YLuAl2O6 [P-3m1, trigonal], +0.8% biaxial strain in the (0001) plane
functional: HSE06@PBE
calculated band-gap energy: 5.28 eV

Ca2ScVO6 [I4/m, tetragonal], -2% biaxial strain in the (001) plane
functional: r2SCAN+rVV10
E_strained − E_unstrained: 9.067 meV/atom
mean biaxial stress (tension positive): -6.637 GPa

Zr5C2N3 [R-3m], +3% biaxial strain in the (0001) plane, other dimensions held
functional: PET-OMAD-S (machine-learned potential)
E_strained − E_unstrained: 34.45 meV/atom
mean biaxial stress (tension positive): 13.95 GPa

MoO2Br2, sheet
functional: PBEsol
conduction band minimum below the vacuum level: 5.60 eV

BeCl2 [P-3m1]
functional: LDA
remark: doubtful: it includes the strain energy of another functional's geometry
total-energy difference E − E_Ibam: 171.3 meV/atom

HfSTe, nanosheet, +1% biaxial strain in its plane
functional: PBE
average nearest-neighbor distance ⟨dNN⟩: 2.673 Å
separation of the outermost nuclei along the surface normal: 3.159 Å
shortest center-to-vertex distance in the Hf coordination polyhedron: 2.554 Å
longest Hf–X distance (X = first-shell neighbor): 2.554 Å

CaHgGeSb2 [P-6m2], -0.8% biaxial strain in the (0001) plane
functional: PET-OMAD-S (machine-learned potential)
V/N: 29.1 Å³/atom

LiPdIn2 [Fm-3m, cubic]
functional: WC
remark: without LO-TO splitting
maximum zone-center phonon frequency (no LO-TO splitting): 331 1/cm